DFT results

At the HLE17 level, Ba2BN2H (No. 166) shows a calculated smallest direct gap of 3.884 eV.